[rev-vdW-DF2] RuCl on the CH₃-modified RuAl(100) slab (aluminum termination, initial CH₃ surface density 5.6 per nm²), 1.07 nm² surface supercell: shortest Ru–Al bond length between adsorbate and surface = 2.48 Å, shortest ruthenium-ruthenium bond from adsorbate to surface = 2.95 Å, shortest Cl–Al bond length between adsorbate and surface = 2.31 Å, adsorbate Ru–Cl bond length = 2.63 Å